Within PBEsol on HSE06 geometries, a Ta–Sr defect pair (Ta_Hf–Sr_Hf) in ferroelectric orthorhombic hafnium dioxide (charge -2, spin 1/2, about C1 symmetry, nucleus: Hf with 7 O at 1.95 to 2.28 Å, 3.96 Å from the atom with the most spin) (remark: hardly checked against measurements for such a metal; the electron may be partly the host's own; the isotropic part lacks core polarization) is found to have a Hf-177 isotropic HFCC of 7.91 MHz and a ¹⁷⁷Hf anisotropic hyperfine parameter b (A∥ = a + 2b) of 0.56 MHz.